Computed values

ordered Sc0.8In0.2N (R-3m, #166), +1% (0001) biaxial strain | PET-OMat-S (machine-learned potential) | energy relative to the unstrained cell: 3.132 meV/atom | mean in-plane stress, positive in tension: 4.180 GPa